First-principles data

## pristine (010) facet of Pnma NiSi (smallest lattice constant b), surface Ni atom (bonded to 4 Si, and to Cl and W of the adsorbate; 0.3 Å above the adsorbate-free surface's top heavy atom) beside reacted WCl5 (split into Cl4W (on Ni and Si) and Cl (on Si)), coverage 0.89 per nm²
r²SCAN ΔSCF on r²SCAN+rVV10 geometries results
remark: its lab check passed, but had no case like this; the thin slab distorts; the surface is metastable, as it has a lower form; its calibration, in a metal, may not carry over; other products may be lower
core-level Ni 2p3/2 binding energy (from the Fermi level, calibrated to one measured line): 853.00 eV